Crystal  Symmetry  Case  Functional  Remark  Lowest optical phonon at the zone centre (negative if imaginary) [cm⁻¹]
CaP4  P21/c  -  DFT-PBEsol  -  71.77
NiAgTe  P4/nmm  -  HISS  -  61.05
HfCuSi2  P4/nmm  +1.2% biaxial strain in the (001) plane  PET-OMat-S (machine-learned potential)  -  93.83
YCo2Sn  Fm-3m  -  DFT-HSE06  doubtful  137.1